Simulation summary

r2SCAN+rVV10 run on Hf2Ir2SnTe (P-4m2) finished: net magnetic moment μ = 0.00 μB per atom